| formula | symmetry | system | method | remark | result |
|---|---|---|---|---|---|
| iridium (Ir) | Fm3̄m | zinc on an iridium site at a coherent twin boundary (CTB) on (111) | RPBE on r2SCAN geometries | not checked against measurements | E_seg at the site nearest the fault plane, negative for binding -0.160 eV |
| niobium metal (Nb) | Im3̄m | substitutional La on the Nb site at the maximum of the generalized stacking fault energy (GSFE) curve for 1/2[11̄1] slip on the (110) plane | PBEsol on r2SCAN geometries | not checked against measurements | E_seg at the site nearest the fault plane, negative for binding -0.448 eV |
| indium(III) nitride (InN) | P6₃mc | Sn substituting for N at the I1 intrinsic stacking fault on (0001), q = -1 | PBEsol on r2SCAN geometries | not checked against measurements | dopant segregation energy at the site closest to the fault plane, taken from the side of the polar fault with the lower dopant energy, negative values meaning segregation is favored -0.084 eV |
| substitutional Ag at the Ni site 0.7 Å below the Si-terminated NiSi₂(111) surface | - | Ag moves off-site on relaxation | r2SCAN+rVV10 on rescaled rev-vdW-DF2 geometries | the same calculation in rev-vdW-DF2 missed its lab check on pure metals; reference state: metastable, as a structure with a displaced host atom lies lower | solute segregation energy (zero at the corresponding site 3.8 Å deep, negative where this site is more stable) -1.31 eV |
| germanium (Ge) | Fd3̄m | substitutional Bi on the Ge site at the (111) extrinsic stacking fault, q = +1 | PBEsol on rescaled r2SCAN geometries (VASP) | not checked against measurements | E_seg at the site nearest the fault plane, negative for binding -0.012 eV; segregation energy at the lowest-energy site near the fault (negative = bound) -0.069 eV |
| molybdenum (Mo) | Im3̄m | substitutional Bi on the Mo site at the maximum of the generalized stacking fault energy (GSFE) curve for 1/2[111̄] slip on the (112) plane | RPBE on r2SCAN geometries | not checked against measurements | E_seg at the site nearest the fault plane, negative for binding -1.226 eV |
| ZnSe | F-43m | Te on Se's site at the coherent twin boundary on (111), a rotation twin, charge 0 | r2SCAN | not checked against measurements | E_seg at the site nearest the fault plane, negative for binding -0.004 eV; Δγ per 1% of sites (dilute random solution estimate) 0.0 mJ/m² |
| Si | Fd-3m | Sb on Si's site at the coherent twin boundary on (111), charge 0, with its carrier, as in a heavily doped crystal | r2SCAN (VASP) | not checked against measurements | E_seg at the site nearest the fault plane, negative for binding -0.049 eV |
| GaN | P63mc | Sb on Ga's site at the inversion domain boundary of the type IDB* on (10-10), charge 0 | r2SCAN | not checked against measurements | E_seg at the site nearest the fault plane, negative for binding -0.468 eV |
| copper (Cu) | Fm3̄m | substitutional Pb on the Cu site at the maximum of the generalized stacking fault energy (GSFE) curve for 1/6[112̄] slip on the (111) plane | RPBE on r2SCAN geometries | not checked against measurements | E_seg at the site nearest the fault plane, negative for binding -0.162 eV |
| BN | F-43m, No. 216 | Zn substituting for B at an intrinsic stacking fault (ISF) on (111), net charge -1 e | r2SCAN | not checked against measurements | dopant segregation energy at the site closest to the fault plane, taken from the side of the polar fault with the lower dopant energy, negative values meaning segregation is favored -0.279 eV |
| silicon carbide (SiC) | F4̄3m | nitrogen on a carbon site at a coherent twin boundary (CTB) on (111), twinned by rotation, not reflection, net charge +1 | HSE06 on r2SCAN geometries | not checked against measurements | dopant segregation energy at the site closest to the fault plane, taken from the side of the polar fault with the lower dopant energy, negative values meaning segregation is favored 0.037 eV; minimum segregation energy over sites near the planar fault, for the side of the polar fault on which the defect has the lower energy, negative if bound to the fault 0.009 eV |